HSE06+D3 run on CdAt2 (space group R-3m), at 2 GPa finished: theoretical band gap = 2.1 eV
HSE run on MgSc₂GeO₆ (space group R3̄), in the unit cell of MgY₂GeO₆ finished: theoretical band gap = 6.2 eV